DD-PBE0 on HSE06 geometries run on wurtzite GaN (P63mc), Cd on Ga's site next to Zn on Ga's site, charge -1, spin 1/2, about C1 symmetry, nucleus: Ga with 4 N at 1.92 to 1.95 Å, 3.54 Å from the atom with the most spin finished: ⁶⁹Ga quadrupole coupling constant = -7.00 MHz, ∫(ρ↑ − ρ↓) dV over the atom's Voronoi cell = -0.002 electrons